Simulation summary

| crystal | case | theory | remark | shortest Zn-O bond distance [angstrom] | maximum bond distance r_max(Zn–O) [angstrom] |
|---|---|---|---|---|---|
| hydroxylated wurtzite ZnO(0001), with 5.6 bridging OH per nm² | surface Zn atom (bonded to 4 O; 1.3 Å below the adsorbate-free surface's top heavy atom; one of 2 alike) beside the adsorbed product of the step O-H* + Ti(OiPr)4 → O-Ti(OiPr)3* + iPrOH, coverage 0.92 per nm² | r2SCAN+rVV10 | the slab has an unscreened polarization field; the product may have lower forms | 1.96 | 2.10 |